Computed values

Rb2MnSe2 (Ibam), for T = 300 K
functional: r2SCAN+rVV10
κ_lat: 1.1 W/m·K
isotope-pure lattice thermal conductivity (LTC): 1.1 W/m·K
lattice thermal conductivity κL for 100 nm grains: 0.93 W/m·K
phonon thermal diffusivity: 0.91 mm²/s
isochoric heat capacity per unit volume: 1.25 MJ/(m³ K)
anharmonic linewidth/frequency (heat-capacity-weighted, %): 2.9

half-Heusler YPtSb
functional: r2SCAN
directionally averaged high-frequency permittivity: 17.89

CrB-type SrGe (Cmcm)
functional: r2SCAN
remark: without LO-TO splitting
ω_max(Γ): 193 1/cm

Cs3ReO5 (Cmcm), holes
functional: r2SCAN + SOC
remark: The holes are so heavy that they may hop rather than move in bands, which the calculation assumes
thermopower S with 1e+18 carriers/cm³ at 600 K: 830 μV K⁻¹
thermopower S with 1e+19 carriers/cm³ at 600 K: 631 μV K⁻¹
thermopower S with 1e+20 carriers/cm³ at 600 K: 432 μV K⁻¹
thermopower S with 1e+21 carriers/cm³ at 600 K: 230 μV K⁻¹

CaBiO3 (P21/c)
functional: HSE06 + SOC
intrinsic conductivity per unit relaxation time (σ/τ) along the best-conducting principal axis at T = 900 K: 0.0019 ×10¹⁸ per Ω m s
undoped σ/τ along the second-best conducting axis at 900 K: 0.0016 ×10¹⁸ per Ω m s
undoped electrical conductivity over relaxation time along the third principal axis at 900 K: 0.00052 ×10¹⁸ per Ω m s

Bi3ScO6 (R-3), conduction-band electrons
functional: HSE06 + SOC
thermopower S with 1e+18 carriers/cm³ at 600 K: -676 μV K⁻¹
thermopower S with 1e+19 carriers/cm³ at 600 K: -478 μV K⁻¹
thermopower S with 1e+20 carriers/cm³ at 600 K: -282 μV K⁻¹
thermopower S with 1e+21 carriers/cm³ at 600 K: -108 μV K⁻¹

lithium niobate-type ZnGeO3
functional: r2SCAN
frequency of the most intense Raman mode: 482 1/cm
area fraction of the most intense Raman line in per cent: 61
absolute Raman scattering efficiency of the strongest line: 61 ×10⁻⁹ per cm per sr
total Raman scattering efficiency S: 99 ×10⁻⁹ per cm per sr
directionally averaged high-frequency permittivity: 4.29

ordered Ba0.5Sr0.25Ca0.25Se (P2/m), conduction-band electrons
functional: HSE06 + SOC
thermopower S with 1e+18 carriers/cm³ at 300 K: -475 μV K⁻¹
thermopower S with 1e+19 carriers/cm³ at 300 K: -284 μV K⁻¹
thermopower S with 1e+20 carriers/cm³ at 300 K: -121 μV K⁻¹
thermopower S with 1e+21 carriers/cm³ at 300 K: -31 μV K⁻¹

CrV2S6 (P2/c), for T = 300 K
functional: r2SCAN+rVV10
median mean free path Λ of thermal energy carriers: 56 nm
median heat-carrier speed: 2.9 km/s
median lifetime of heat-carrying phonons: 17 ps

HoPS (Pnma), for T = 300 K
functional: r2SCAN
median vg of heat-carrying phonons along the κ_max direction: 1.8 km/s
median lifetime of phonons carrying heat along the best-conducting direction: 13 ps

YPt5Al2 (I4/mmm)
functional: PBEsol + SOC
maximum phonon energy: 48 meV

Ba2TeO5 (C2)
functional: r2SCAN
NLO coefficient d_powder: 0.88 pm/V
maximum SHG coefficient d for parallel pump and harmonic polarizations: 1.48 pm/V
Miller coefficient: 0.114 pm/V

Cu2O (P21/m), conduction-band electrons
functional: HSE06 + SOC
thermopower S with 1e+18 carriers/cm³ at 600 K: -306 μV K⁻¹
thermopower S with 1e+19 carriers/cm³ at 600 K: -174 μV K⁻¹
thermopower S with 1e+20 carriers/cm³ at 600 K: -67 μV K⁻¹

spinel CoCr2O4 (Fd-3m)
functional: r2SCAN+U
Co phonon band center: 214 1/cm
Cr phonon band center: 332 1/cm
O phonon band center: 492 1/cm

La2Si2O7 (C2/m), holes
functional: HSE06 + SOC
maximum S²σ/τ at 300 K: 13 ×10¹⁰ W/(m K² s)
maximum S²σ/τ at 600 K: 20 ×10¹⁰ W/(m K² s)
maximum S²σ/τ at 900 K: 21 ×10¹⁰ W/(m K² s)

Pb2WO5 (C2/m), conduction-band electrons
functional: r2SCAN + SOC
thermopower S with 1e+18 carriers/cm³ at 900 K: -659 μV K⁻¹
thermopower S with 1e+19 carriers/cm³ at 900 K: -461 μV K⁻¹
thermopower S with 1e+20 carriers/cm³ at 900 K: -264 μV K⁻¹
thermopower S with 1e+21 carriers/cm³ at 900 K: -82 μV K⁻¹